formula  case  method  remark  adsorbate binding energy E_b (more negative = stronger binding) [eV]
tBuOH adsorbed on amorphous Al2O3 with 7.2 OH per nm²  coverage 0.90 per nm², intact  HSE06-D3//r2SCAN+rVV10  not checked against measurements; one small patch, and a learned potential made the glass; the surface is metastable, as it has a lower form  -1.15
benzene adsorbed on dried amorphous SiO2, with strained, exposed Si and 1.4 free OH per nm²  0.69 intact molecules per nm²  RPBE-D3//r2SCAN+rVV10  the same calculation in r2SCAN+rVV10 missed its lab check; one small patch, and a learned potential made the glass; the surface is metastable, as it has a lower form  -0.68
Br2 precursor or gas species adsorbed on hydroxylated anatase TiO2(001), terminal OH site density 4.7/nm²  0.78 intact molecules per nm²  rev-vdW-DF2//r2SCAN+rVV10  not checked against measurements; the real surface's reconstruction is left out  -0.38
SiCl4 on Si(111) whose top Si atoms each carry one Cl  0.87 intact molecules per nm²  RPBE-D3//r2SCAN+rVV10  not checked against measurements  -0.27